With ωB97M-V//r²SCAN+rVV10, we obtain for the reaction Cl* + BuSH → SBu* + HCl (BuSH = butanethiol) on Cl-terminated α-cristobalite SiO2(101) (4.9 Cl/nm²) (simulation cell cross-section 1.63 nm²) (remark: r2SCAN+rVV10 missed its lab check on barriers) an E_TS − E_IS, with the adsorbed state as initial state (IS) of 1.52 eV and a transition-state energy relative to the separated reactants of 1.04 eV.